Compound & Method & Remark & Bond dissociation energy at 0 K [eV] \\
\hline
gas-phase dissociation InMe(NEt2) → InMe + NEt2 & B2GP-PLYP-D3(BJ)//ωB97X-D3(BJ) & not checked against measurements & 1.08 \\